DFT results

## monoclinic GaAlIn2SSe3 (Pm, no. 6)
rev-vdW-DF2 results
hole mass (harmonic mean over directions): 0.256 m_e
shear modulus (Hill average): 16.19 GPa
Young's modulus (Hill average): 40.56 GPa
highest zone-centre vibration of the computed cell: 369.1 cm⁻¹
energy of mixing from In2Ga2SSe3 and In2Al2SSe3 in the Pm structure: -6.115 meV/atom
Poisson's ratio (Hill average): 0.253

## Sn$_{2}$AuNi$_{2}$ (P3m1)
SevenNet-0 (machine-learned potential) results
elastic constant C44: 17.56 GPa
Poisson's ratio (Hill average): 0.428
longitudinal speed of sound in a polycrystal: 3.706 km/s
transverse speed of sound in a polycrystal: 1.316 km/s
elastic Debye temperature: 171.4 K

## Au$_{2}$Zr$_{3}$Hf (P4mm), (110) surface, slab thickness = 9.2 Å
optB86b-vdW results
remark: doubtful: it includes the strain energy of another functional's geometry
surface energy: 2.01 J/m2

## AlNiCoNb (F$\bar{4}$3m), neutral niobium monovacancy, cell size N$_{atoms}$ = 32
PBEsol+DMFT results
largest lasting moment of a d shell in the paramagnet: 0.421 μB
largest instantaneous moment of a d shell: 1.736 μB